DFT results

[harmonic transition-state theory on RPBE//rev-vdW-DF2] loss of one O atom from adsorbed MoO2Cl2 to the Mo(321) surface, leaving MoOCl2* and O*, at a CH3 precoverage of 7.2 per nm², 1.11 nm² surface supercell (remark: the layer rearranges into a higher form than its reference, and a lower one may exist; the saddle has no imaginary mode on a rigid slab; the search may have missed a lower arrangement of the layer; may be too fast, as any rise to the separated fragments isn't counted): log10 k_fwd (s⁻¹) at 200 °C = 8.9, log10 k_fwd (s⁻¹) at 300 °C = 9.6, log10 k_fwd (s⁻¹) at 400 °C = 10.1
[harmonic transition-state theory on rev-vdW-DF2] surface reaction SiI3N(CH3)2(ad) → N(CH3)2(ad) + SiI3(ad) on Si-terminated MoSi2(10-11) (hexagonal phase) (remark: this method missed its lab check on barriers): log10 k_fwd (s⁻¹) at 200 °C = -0.2, log10 k_fwd (s⁻¹) at 300 °C = 2.0, log10 k_fwd (s⁻¹) at 400 °C = 3.6, log10 of the reactive sticking coefficient at 300 °C = -9.4
[harmonic transition-state theory on optB88-vdW//rev-vdW-DF2] reaction Ru(Me-amd)2(CO)2* → Ru(Me-amd)(CO)2* + Me-amd* on Ru(0001) precovered with 5.0 O per nm², 1.59 nm² cell, Me-amd: N,N'-dimethylacetamidinate (remark: the same calculation in rev-vdW-DF2 missed its lab check on clean surfaces' barriers; may be too fast, as any rise to the separated fragments isn't counted): log10 k_fwd (s⁻¹) at 200 °C = 8.6, log10 k_fwd (s⁻¹) at 300 °C = 9.4, log10 k_fwd (s⁻¹) at 400 °C = 10.1, log10(reaction probability per collision from the gas) at 300 °C, site blocking by the layer ignored = 0.0
[harmonic transition-state theory on optB88-vdW//rev-vdW-DF2] the reaction RuF5* → RuF4* + F* on Al-terminated RuAl(100) precovered with 22.3 Ru per nm², 1.07 nm² cell (remark: the same calculation in rev-vdW-DF2 missed its lab check on clean surfaces' barriers; the layer rearranges into a lower form than its reference; an adsorbed state may be short-lived; it may split as it lands; the layer has a lower arrangement that the search missed; counts from the reactant's rearranged layer; the layer is metastable; may be too fast, as any rise to the separated fragments isn't counted; further bonds break past the saddle): log10 k_fwd (s⁻¹) at 200 °C = 4.3, log10 k_fwd (s⁻¹) at 300 °C = 5.8, log10 k_fwd (s⁻¹) at 400 °C = 6.9
[harmonic transition-state theory on optB88-vdW//rev-vdW-DF2] reaction Sc(acac)3* + H* → Sc(acac)2* + Hacac* on Al/Sc-terminated Al3Sc(111) precovered with 6.9 H per nm², 2.03 nm² cell, Hacac: acetylacetone (enol), acac: acetylacetonate (remark: the same calculation in rev-vdW-DF2 missed its lab check on clean surfaces' barriers; the saddle has no imaginary mode on a rigid slab; the layer rearranges into a higher form than its reference, and a lower one may exist; the search may have missed a lower arrangement of the layer; the barrier may be too low, as DFT didn't follow the whole path; DFT didn't follow the whole path; may be too fast, as any rise to the separated fragments isn't counted): common logarithm of the rate constant of the forward reaction in s⁻¹ per site, at 200 °C and unit coverages = -11.8, common logarithm of the rate constant of the forward reaction in s⁻¹ per site, at 300 °C and unit coverages = -7.5, common logarithm of the rate constant of the forward reaction in s⁻¹ per site, at 400 °C and unit coverages = -4.5
[harmonic transition-state theory on RPBE//rev-vdW-DF2] the reaction NH3* + F* → NH2* + HF* on Ir(100) (remark: a lower minimum lies just before the saddle): common logarithm of the rate constant of the forward reaction in s⁻¹ per site, at 200 °C and unit coverages = 4.3, common logarithm of the rate constant of the forward reaction in s⁻¹ per site, at 300 °C and unit coverages = 5.7, common logarithm of the rate constant of the forward reaction in s⁻¹ per site, at 400 °C and unit coverages = 6.6
[harmonic transition-state theory on RPBE//rev-vdW-DF2] loss of one O atom from adsorbed N2O to the Rh(111) surface, leaving N2* and O*, at a CO precoverage of 9.9 per nm², 1.01 nm² surface supercell (remark: the saddle is mainly another motion than the bond's breaking; the reactant is unbound in this method, so this means little): log10 k_fwd (s⁻¹) at 200 °C = -0.8, log10 k_fwd (s⁻¹) at 300 °C = 1.4, log10 k_fwd (s⁻¹) at 400 °C = 3.0
[harmonic transition-state theory on rev-vdW-DF2] Co(CH2CHCH2)* → Co* + CH2CHCH2* on the Co/Si-terminated CoSi2(110) surface (remark: this method missed its lab check on barriers): log10 k_fwd (s⁻¹) at 200 °C = 8.0, log10 k_fwd (s⁻¹) at 300 °C = 8.9, log10 k_fwd (s⁻¹) at 400 °C = 9.5, log10 of the backward rate constant in site⁻¹ s⁻¹ at 300 °C and unit coverages = 5.5
[harmonic transition-state theory on RPBE//rev-vdW-DF2] decomposition of adsorbed Ni(CH3N(CH3)CH2C(CH3)O) to an adsorbed Ni atom and adsorbed CH3N(CH3)CH2C(CH3)O on the Al-terminated (100) surface of NiAl (remark: an earlier saddle may be higher): log10 k_fwd (s⁻¹) at 200 °C = 5.6, log10 k_fwd (s⁻¹) at 300 °C = 6.7, log10 k_fwd (s⁻¹) at 400 °C = 7.5, log10 of the backward rate constant in site⁻¹ s⁻¹ at 300 °C and unit coverages = 4.4
[harmonic transition-state theory on optB88-vdW//rev-vdW-DF2] the reaction AlCl3* → AlCl2* + Cl* on Al-terminated Al3Ti(110) precovered with 17.1 Al per nm², 1.4 nm² cell (remark: the same calculation in rev-vdW-DF2 missed its lab check on clean surfaces' barriers; the surface itself rearranges; may be too fast, as any rise to the separated fragments isn't counted): log10 k_fwd (s⁻¹) at 200 °C = 10.5, log10 k_fwd (s⁻¹) at 300 °C = 10.9, log10 k_fwd (s⁻¹) at 400 °C = 11.2
[harmonic transition-state theory on optB88-vdW//rev-vdW-DF2] reaction Hf(MeCp)* → Hf(cyclo[C(CH2)CHCHCHCH])* + H* on Si-terminated HfSi(210) (axes b < c < a) (remark: the same calculation in rev-vdW-DF2 missed its lab check on barriers; the barrier may be too low, as DFT didn't follow the whole path): log10 k_fwd (s⁻¹) at 200 °C = 5.4, log10 k_fwd (s⁻¹) at 300 °C = 6.5, log10 k_fwd (s⁻¹) at 400 °C = 7.4, log10 of the backward rate constant in site⁻¹ s⁻¹ at 300 °C and unit coverages = 7.2
[harmonic transition-state theory on r²SCAN+rVV10//rev-vdW-DF2] CH3NCH* → CH2NCH* + H* step on the (001) face of Al/Cu-terminated η2-CuAl, indexed with b < c < a (remark: the same calculation in rev-vdW-DF2 missed its lab check on barriers; the barrier may be too low, as DFT didn't follow the whole path): log10 k_fwd (s⁻¹) at 200 °C = 0.8, log10 k_fwd (s⁻¹) at 300 °C = 2.8, log10 k_fwd (s⁻¹) at 400 °C = 4.2, log10 of the backward rate constant in site⁻¹ s⁻¹ at 300 °C and unit coverages = 7.0